compound & space group & method & result \\
\hline
CeIrH4 & C2/c & r²SCAN & H 1s orbital occupancy per atom 1.1; mean energy of the filled hydrogen 1s states measured from the valence band edge -5.20 eV \\
AlIrRh$_6$ & P4/mmm & r²SCAN & Rh 4d orbital occupancy per atom 8.2; centre of gravity of the occupied Rh 4d states with respect to the Fermi energy -3.05 eV; Ir 5d orbital occupancy per atom 7.7; centre of gravity of the occupied Ir 5d states with respect to the Fermi energy -3.81 eV; Al 3p orbital occupancy per atom 2.1; centre of gravity of the occupied Al 3p states with respect to the Fermi energy -4.02 eV \\